Computed values

Crystal & Case & Theory & Remark & Energy of the solute at its most stable segregation site minus that on a substitutional site in bulk CuAl2 [eV] \\
\hline
Mn on the Al site at the (112)[1-10] symmetric tilt grain boundary in θ-CuAl2 & area per solute atom of 0.83 nm² & GGA-PBEsol & not checked against measurements & -0.53 \\